DFT results

ordered Ge0.5Si0.5O2(1 1 0) surface (C2221), d_slab = 15.0 Å | GGA-PBE | theoretical smallest direct gap: 4.244 eV